Simulation summary

DFT-PBEsol run on WCr₂ intermetallic in P6₃/mmc, No. 194 finished: computed bandgap energy = 0.0 eV